Computed values

An isolated sheet of GaS was studied in PBE, where its ionization potential equals 6.28 eV.

Within PBE, cubic HfSiO4 (space group No. 216) (+2% biaxial strain in the (001) plane) is found to have a strain-induced change in total energy of 4.141 meV/atom and a half-trace of the in-plane stress tensor (compression negative) of 1.504 GPa.